With r²SCAN, we obtain for calcium copper oxide (CaCu2O3) (space group Pmmn) a density of 4.89 g/cm³, an energy above competing phases of 30 meV/atom and a cohesive energy of 4.63 eV/atom. Calculations on SiNBr (space group Iba2) with HSE06 yield a computed least direct gap of 5.63 eV. With r²SCAN, we obtain for cesium rubidium bismuth fluoride (Cs2RbBiF6) (space group R3) a density of 4.58 g/cm³ and a cohesive energy of 3.79 eV/atom. Calculations on GaTeCl (space group P3m1) with r2SCAN+D4 yield a formation energy of -0.84 eV per atom. With r²SCAN, we obtain for lanthanum bismuth oxide (LaBiO3) (space group Pnma) a formation energy of -2.41 eV per atom. With r²SCAN, we obtain for Co4NiPt (space group C2/m) a largest atomic moment of 2.04 μB, a magnetisation of 1.45 T, a size of the spin polarisation at Fermi level of 73 % and a lead of parallel spins over the best other order of 114 meV per magnetic atom. With PBEsol+DMFT at 600 K, paramagnetic, we obtain for sodium manganese titanium bromide (NaMnTiBr6) (space group P312) (double counting: following, kelvin: 600) a gap of the paramagnet by DMFT of 0.7 eV, a paramagnet's largest lasting local moment along one axis by DMFT of 4.8 μB and a largest instantaneous local moment along one axis by DMFT of 4.86 μB. Calculations on strontium manganese bismuth arsenide (Sr2Mn2BiAs3) (space group Imm2) with r²SCAN yield a largest atomic moment of 3.98 μB, a magnetisation of 0.00 T and a lead of parallel spins over the best other order of -415 meV per magnetic atom. Calculations on sodium iron oxide (Na4FeO5) (space group C2/m) with r2SCAN+U (remark: the crystal is unstable) yield an energy to give off O2 of -0.66 eV per molecule. With r2SCAN with independent particles and G0W0's gap, at 589 nm, we obtain for YTh2SiN5 (space group Pna2_1) (gap: G0W0, wavelength: 589, thickness: 500) a refractive index at 589 nm, if that lies below the direct gap of 2.78 and a birefringence at 589 nm, if that lies below the direct gap of 0.027. Calculations on Li2Co2P3O11 (space group P1) with the learned potential PET-OMATPES, at its own relaxed structure and not DFT's yield a volume in a learned potential, at its own relaxed structure of 11.12 Å³ per atom, a formation energy in a learned potential, at its own relaxed structures of -2.130 eV per atom and an energy above rivals in a learned potential, at its own relaxed structures of 39 meV per atom. With PBE, we obtain for intermetallic HfMo2 (space group P6_3/mmc) a density of 11.30 g/cm³, a cohesive energy of 6.49 eV/atom and a states at Fermi level of 0.58 per eV per atom. In experiments on HfMo2 (phase not stated), the density is 11.5 g/cm³ (approximate). Calculations on manganese nickel copper silicide (Mn4Ni3Cu3Si2) (space group C2/m) with r²SCAN yield a largest atomic moment of 3.93 μB, a magnetisation of 0.00 T, a size of the spin polarisation at Fermi level of 0.0 % and a lead of parallel spins over the best other order of -134 meV per magnetic atom. Calculations on sodium gallium antimonide (Na2GaSb) (space group Fm-3m) with r²SCAN yield a net magnetic moment of 0.00 μB per atom. Calculations on magnesium thorium fluoride (MgThF6) (space group Fm-3m) with r2SCAN, harmonic yield a lowest optical phonon at Γ (negative if imaginary) by r2SCAN of -24 cm⁻¹, a highest phonon at Γ without the LO shift by r2SCAN of 601 cm⁻¹, a lowest phonon among the waves that double the cell (negative if imaginary) by r2SCAN of -23 cm⁻¹, a most imaginary phonon (negative, or 0 if there is none) by r2SCAN of -24 cm⁻¹ and a top of the phonon spectrum by r2SCAN of 611 cm⁻¹. With r²SCAN, we obtain for ytterbium platinum bromide (Yb2Pt2Br) (space group R-3m) a formation energy of -1.30 eV per atom. Calculations on gadolinium scandium tungsten oxide (GdScWO6) (space group P-31c) with r2SCAN+U (remark: the magnetic order is undecided) yield a largest atomic moment of 6.88 μB, a magnetisation of 0.69 T and a lead of parallel spins over the best other order of -0.1 meV per magnetic atom. Calculations on cesium lanthanum fluoride (Cs3LaF6) (space group P2_1/c) with r²SCAN yield a density of 4.25 g/cm³, an energy above competing phases of 24 meV/atom and a cohesive energy of 4.64 eV/atom. Calculations on iridium vanadium oxide (IrVO4) (space group P-42_1m) with r²SCAN yield a net magnetic moment of 0.00 μB per atom. Calculations on SrRuGeF (space group P4/nmm) with r²SCAN yield a net magnetic moment of 0.00 μB per atom. With r²SCAN, we obtain for intermetallic YCdSn (space group P6_3/mmc) a bulk modulus of 63 GPa. Calculations on titanium iron phosphide (TiFe4P12) (space group Im-3) with r²SCAN yield a formation energy of -0.36 eV per atom. With r²SCAN, we obtain for BaRu2Sb2 (space group I4/mmm) (no spin) a shear modulus of 35 GPa and a Young's modulus of 88 GPa. Calculations on Bi2Si2O5 (space group C2) with r2SCAN+rVV10 yield a formation energy of -2.12 eV per atom. Calculations on hexagonal GeSb4Te7 (space group P-3m1) with rev-vdW-DF2 yield a density of 6.34 g/cm³ and an energy above competing phases of -7 meV/atom. Measurements on GeSb4Te7 (P-3m1) find a density of 6.503 g/cm³ (trigonal, calculated from lattice parameters). With r2SCAN+U, we obtain for CrMoO4 (space group P-421m) a density of 5.53 g/cm³ and an energy above competing phases of -24 meV/atom. Calculations on lithium barium iron selenide (LiBaFeSe3) (space group C2/m) with HSE06 yield a formation energy of -1.31 eV per atom. Calculations on NaB2F7 (space group Pnn2) with PBE yield a formation energy of -2.89 eV per atom. Calculations on zirconium antimonide (ZrSb2) (space group Pnnm) with r²SCAN yield a formation energy of -0.64 eV per atom. Calculations on scandium gallium fluoride (ScGaF6) (space group R-3) (ISPIN = 1) with r²SCAN yield a volume of 13.3 Å³ per atom. Calculations on W2Co2SiP (space group Cmcm) with r²SCAN yield a net magnetic moment of 0.00 μB per atom. Calculations on cesium cadmium telluride (Cs2Cd7Te8) (space group P1) with HSE06 yield a computed least direct gap of 1.81 eV.